Crystal, System, Method, Remark, Result
"oxygen vacancy with incorporated hydrogen near the interface of amorphous SiO2 on amorphous InGaZnO4, model 2", "in the amorphous InGaZnO4, 2.3 Å away from interface 1", DFT-r2SCAN, one site in one model; one charge is only metastable; the glass itself may hold the carrier; the passivant doesn't stay bonded at the defect; a nearby site is lower; a lower state of another sort isn't counted; includes a wider rearrangement of the stack; an unsure charge correction; the same calculation in HSE06 missed its lab check, (+3/+1) charge transition level above the a-InGaZnO4 VBM 2.26 eV
O vacancy with added N near the amorphous Al2O3/amorphous InGaZnO4 interface, "in the amorphous InGaZnO4, 1.5 Å away from interface 1", TASK, one site in one model; a metastable level in HSE06; the same calculation in HSE06 missed its lab check, (+1/0) charge transition level above the a-InGaZnO4 VBM 1.00 eV
"near-interfacial V_O defect containing 2 added F atoms, a-HfO2 on a-InGaZnO4", "in the amorphous HfO2, 0.0 Å away from interface 1", DFT-r2SCAN, one site in one model; includes a wider rearrangement of the stack; the same calculation in HSE06 missed its lab check, (+2/0) charge transition level above the a-InGaZnO4 VBM 0.90 eV